Computed values

- intermetallic Nb2Ta3Mo4 in P-3m1: r2SCAN density ρ 12.22 g cm⁻³, average nearest-neighbor distance 2.737 angstrom, unit-cell edge length a 4.561 angstrom, unit-cell parameter c 8.389 angstrom, average distance from the Ta site to its first coordination shell 2.946 angstrom
- Ir4As4TeS3 in R3: PBEsol 193 nm refractive index 1.948, imaginary part of the refractive index at 193 nm 2.498, directionally averaged long-wavelength refractive index 4.102
- Ti3Ir2PdGaAl2 in Amm2: PBEsol cell volume per atom 15 Å³/atom
- CdHg3S2Se2 in Cmm2, constrained to the Hg3PbS2Se2 lattice: r2SCAN average nearest-neighbor distance 2.575 angstrom, average distance from the Cd site to its 4 nearest neighbors 2.647 angstrom
- intermetallic Mg6AgGa2 in P-62m: MS2 mean density of states in a window of roughly ±0.2 eV centred on E_F 0.371 states/eV per atom
- TaTl2SCl5 in I4mm: BLYP orientationally averaged effective hole mass (harmonic average) 3.022 m_0
- BaAg2GeSSe3 in Cm, -0.75% uniaxial strain along [100]: SevenNet-0 (machine-learned potential) cell volume per atom 27 Å³/atom
- Al4In2AsPSb4 in Cm: TPSS (remark: doubtful: it includes the strain energy of another functional's geometry) formation enthalpy -0.1 eV atom⁻¹